formula	method	remark	Schottky barrier Φp [eV]
film of crystalline TaTiN₂ on amorphous HfSiO₄	r2SCAN with HSE06 band edges	a learned potential made the glass; doubtful	3.501